DFT results

When AgLiF4 (P2_1/c) is calculated with DFT (PBEsol), the lattice parameter a is 5.379 Å, the cell parameter along the b axis is 7.391 Å, the cell parameter along the c axis is 9.020 Å, the calculated density is 3.944 g/cm³, the average nearest-neighbour interatomic distance is 1.913 Å and the lattice angle β of the conventional cell is 116.3 deg.